Computed values

Within RPBE on rescaled PBEsol geometries, the tungsten impurity atom on the (111) facet of Ir (iridium) [Fm$\bar{3}$m, No. 225] (unreconstructed (332) vicinal face, close-packed B ledges with triangular microfacets, 12.5 Å terraces, W(ad) in an hcp hollow on the terrace, one per 8.1 Å of ledge) is found to have a magnetic moment of W of 0.0 μB.

Intact adsorbed BH3 on Si(111):H with a single H on every topmost Si atom (adsorbate coverage of 0.87 per nm²) was studied in r²SCAN on r²SCAN+rVV10 geometries, where its shift of the vacuum level by the adsorbate (relative to the adsorbate-free surface) equals 0.33 eV.

the protonolysis reaction PtF$_6$(g) + HBr(g) → PtBrF$_5$(g) + HF(g) was studied in ωB97M-V//ωB97X-D3(BJ) (remark: this method missed its lab check on activation energies; strong spin-orbit coupling is left out), where its transition-state enthalpy at 298 K (relative to the separated reactants, triplet path, step 2 of 2) equals -93.6 kJ/mol.

Within r2SCAN meta-GGA, an O atom (neighbours Ga at 1.85 Å (which has 4 O), Ga at 1.95 Å (4 O), Ga at 1.97 Å (4 O); 2.09 Å from the defect) at an O vacancy (charge +2; the missing O was bonded to 2 Ga and 1 Zn; nearest metals Ga at 1.9 Å, Zn at 2.3 Å, Ga at 2.6 Å, Zn at 3.2 Å and Zn at 3.2 Å) in amorphous In-Ga-Zn oxide (In:Ga:Zn = 1:2:1) (remark: such values missed their lab check; a learned potential made the glass) is found to have a quadrupole coupling C_Q of ¹⁷O of 6.32 MHz and a field-gradient asymmetry η of 0.08.

N on C's site next to a vacancy of Si in 3C-SiC [F-43m] (3C polytype, charge -1, C3v symmetry) was studied in HSE06 at r²SCAN's lattice, where its mean distance from N to 3 Si neighbours (for the defect's N) equals 1.769 Å.

the reaction Al(CH3CH(CH2)CH3)(iPr-amd)* → Al(iPr-amd)* + CH3CH(CH2)CH3* on Al/Cu-terminated η2-CuAl(001) (axes b < c < a) (iPr-amd: N,N'-diisopropylacetamidinate) was studied in rev-vdW-DF2 (remark: this method puts whole depositions too far uphill), where its reaction energy (each species adsorbed separately) equals 0.45 eV.

A tungsten dopant on a boron site (W$_\text{B}$) in Al$_7$BN$_8$ [Cm, No. 8] (alloy with an ordered atomic arrangement) was studied in r2SCAN meta-GGA (remark: the spin is unsure), where its unpaired electrons (charge +3) equals 0.0, its unpaired electrons (charge +2) equals 1, its unpaired electrons (charge +1) equals 2, its unpaired electrons (charge -1) equals 4, its local moment on the W atom (charge +2, in its PAW sphere) equals 0.78 μB and its local moment on the W atom (charge +1, in its PAW sphere) equals 1.57 μB.

Within r²SCAN+rVV10, an O atom (in C6H19N3OTa; bonded to H and Ta) of the adsorbed product of the step O-Ta(NMe2)4* + H2O → O-Ta(NMe2)3(OH)* + HNMe2 (earlier: Ta(NMe2)5 binds at O-H and loses NMe2 as HNMe2) on amorphous InGaZnO$_4$ surface at a coverage of 6.9 OH per nm² (adsorbate coverage of 0.86 per nm²) (remark: one small patch, and a learned potential made the glass; the surface is metastable, as it has a lower form; the product may have lower forms) is found to have a bond length O-H of 0.96 Å, a bond length O-Ta of 1.95 Å and a height above the adsorbate-free surface's top heavy atom of 2.2 Å.

the reaction Ru(dmbd)(CO)3* → Ru(dmbd)(CO)2* + CO* on Ru(10-15) precovered with 1.2 dmbd per nm² (1.69 nm² cell, dmbd: 2,3-dimethylbutadiene) was studied in RPBE//rev-vdW-DF2 (remark: the clean surface was searched harder than the layer; only an estimate, as no saddle converged; it binds differently on the clean surface; the top lies below the separated reactants or products), where its energy of the transition state less that on the clean surface, both relative to the gas equals 0.46 eV.

Within rev-vdW-DF2 on r²SCAN+rVV10 geometries, the reaction Si-C + CH3OH → Si-OCH3 + H-C of one molecule with one Si-C bond in organosilicate glass (SiCOH) with CH2 as a quarter of its bridges (modelled as Si32C16O48H32) (lowest found in a search over such bonds) (remark: barely checked against measurements; the glass is a bond-switching model; probably about 0.2 eV too low, to judge by coupled cluster on molecules) is found to have a transition-state energy (relative to the free gas and the empty glass) of 1.28 eV.

Within TASK on r²SCAN+rVV10 geometries, a shorted capacitor of polar (Pca21) Hf0.5Zr0.5O2 (111) between Ir(111) electrodes (6 cation planes thick, ordered alloy, fcc Ir strained to fit the film, abrupt single-domain model, polarization counted from cubic fluorite, with 1/2 N added for each outermost cation at its top interface) (remark: not checked against measurements; such voltages were far off in lab checks, mostly with the wrong sign) is found to have a built-in voltage (top electron barrier minus bottom, at zero displacement field) of 0.41 V.

Within DD-r²SCAN, a selenium dopant on an arsenic site complexed with a missing gallium atom (Se$_\text{As}$–v$_\text{Ga}$) in GaAs (gallium monoarsenide) (minimum-energy configuration at every charge state) (remark: the spin is unsure) is found to have a relaxation volume (charge 0) of -10.0 Å³, a slope of the formation energy with tensile biaxial strain in the (001) plane (charge 0) of 54 meV/%, a slope of the formation energy with tensile strain under uniaxial stress along [110] (charge 0, minimum over orientations) of 1 meV/% and a slope of the formation energy with tensile strain under uniaxial stress along [110] (charge 0, maximum over orientations) of 52 meV/%.

Within r²SCAN+rVV10, Ge(110)-H surface (one H on each top Ge atom) at an adsorbed HCl coverage of 1.5 per nm² (simulation cell with a 1.36 nm² cross-section parallel to the surface) (remark: a rebuilt layer, which a real surface needn't reach) is found to have a mean Bader charge (added H bonded to 1 Ge) of -0.30 e and a mean H-Ge bond length (added H bonded to 1 Ge) of 1.521 Å.

Ag at the Rh/β-Si$_3$N$_4$ coincidence phase boundary, (111) plane of Rh against (0001) plane of β-Si$_3$N$_4$ (A = 1.56 nm² per solute, coincidence lattice of 25:3 surface meshes, azimuthal rotation 30°, Si$_3$N$_4$ strained by 2% and 2%) was studied in GGA-PBEsol (remark: the same calculation in r2SCAN missed its lab check; an idealized interface, with no sites tried inside the Si3N4; the fracture surfaces are metastable; includes a transfer of charge that parted faces wouldn't have), where its Rice-Wang change in the work of separation per solute atom (negative if embrittling) (solute on the Si3N4 fracture surface) equals 0.51 eV.

A cobalt dopant on a tantalum site (Co$_\text{Ta}$) in B-tantalum(V) oxide [C2/c, No. 15] was studied in DD-RSH-CAM, where its distance from the Co atom to its nearest neighbour, O (charge -1) equals 1.88 Å, its displacement of the Co atom from the lattice site (charge -1) equals 0.14 Å, its distance from the Co atom to its nearest neighbour, O (charge -2) equals 1.81 Å, its displacement of the Co atom from the lattice site (charge -2) equals 0.08 Å, its distance from the Co atom to its nearest neighbour, O (charge -3) equals 1.99 Å and its displacement of the Co atom from the lattice site (charge -3) equals 0.09 Å.

Within HSE06 hybrid DFT, interstitial O near the interfaces of ZrO$_2$ on an interfacial SiO$_2$ layer on Si(001) (amorphous SiO$_2$ side, 0.9 Å from Si/SiO$_2$ interface 1 at the upper Si(001) face, +1 charge state bonded to 2 Si, -2 state to 2 Si) (remark: one site in one model; its rebonding leaves an atom further out short of a bond; the defect moves or rebonds away from this site; this method missed its lab check) is found to have an isotropic Si-29 hyperfine coupling of the atom with the most spin (charge state -1) of -266.6 MHz.

An ordered monolayer of the amine C4H11N (R-NH2 → RNH2*, R = butyl) on bare MgO(100) surface (3.79 × 10¹⁴ molecules/cm², 1 per cell) was studied in optB88-vdW on rev-vdW-DF2 geometries (remark: this kind of calculation missed its lab check; such changes were mostly too negative), where its change in work function on coating (the step in the vacuum level, with no band bending) equals -1.59 eV.

Within r²SCAN on HSE06 geometries, Y on Hf's site next to Zr on Hf's site in monoclinic HfO2 [P21/c] (charge 0, spin 1/2, about C1 symmetry, nucleus: Y with 7 O at 2.16 to 2.37 Å, part of the defect, 2.37 Å from the atom with the most spin) (remark: the isotropic part lacks core polarization) is found to have an isotropic ⁸⁹Y hyperfine coupling a of 2.86 MHz and an axial ⁸⁹Y hyperfine coupling b (A∥ = a + 2b) of -0.07 MHz.

gaseous TiOI2 (name: diiodooxotitanium) was studied in binary-encounter-Bethe (BEB) theory on G0W0 levels//ωB97X-D3(BJ) (remark: not checked against measurements), where its total electron-impact ionization cross section at 10 eV equals 0.00182 Å², its total electron-impact ionization cross section at 12 eV equals 1.34 Å², its total electron-impact ionization cross section at 15 eV equals 4.26 Å², its total electron-impact ionization cross section at 20 eV equals 8.16 Å², its total electron-impact ionization cross section at 30 eV equals 12.7 Å² and its total electron-impact ionization cross section at 50 eV equals 15.4 Å².

Ca on Ga's site next to a vacancy of O in beta-Ga2O3 [C2/m] (on the Ga site with 4 O neighbours at a mean 1.84 Å and the O site with 3 Ga neighbours at a mean 1.91 Å, net spin 1 μB at charge +2 and 0 μB at charge +1, in a metastable form at charge +1) was studied in HSE06 hybrid DFT, where its transition level above valence band (+2/+1) equals 0.52 eV and its transition level below conduction band (+2/+1) equals 3.69 eV.

a single Mg adatom at a type-A step edge (square microfacet) of Zn(0001) was studied in RPBE (remark: the same calculation in r2SCAN+rVV10 missed its lab check on barriers), where its hopping barrier on the upper terrace equals 0.013 eV, its hopping barrier along the step's foot equals 0.045 eV, its barrier for descending the step by a hop, from its upper edge equals 0.030 eV, its Ehrlich-Schwoebel barrier by a hop (descent saddle less terrace saddle) equals -0.002 eV, its barrier for descending the step by exchange, from its upper edge equals 0.004 eV and its Ehrlich-Schwoebel barrier by exchange (descent saddle less terrace saddle) equals -0.028 eV.

The etch step (*N)2(*NH)Ti(NH2) + HF(g) → (*N)2(*NH)TiF + NH3(g) (HF replacing NH2; Ti in place of the reacting Si atom) on β-Si3N4(0001) with 6.0 NH2 and 6.0 NH per nm² (1.50 nm² cell) was studied in rev-vdW-DF2//r²SCAN+rVV10 (remark: not checked against measurements; a proton is already shared or passed in the adsorbed state), where its adsorption energy before reaction (negative if bound) equals -1.14 eV.

the reaction Ta(CO)* → Ta* + CO* on ε-TaN(10-11) was studied in non-spin-polarized r²SCAN+rVV10//rev-vdW-DF2 (remark: the same calculation in rev-vdW-DF2 missed its lab check; these minima needn't be the lowest), where its forward barrier from the local minimum just before the transition state equals 0.989 eV and its reverse barrier from the local minimum just after the transition state equals 0.301 eV.

Within binary-encounter-Bethe (BEB) theory on G0W0 levels//ωB97X-D3(BJ), gaseous MoCpBr2 (name: dibromo(cyclopentadienyl)molybdenum) (remark: not checked against measurements) is found to have a peak total electron-impact ionization cross section of 26.3 Å² and an electron energy at the peak of the ionization cross section of 66 eV.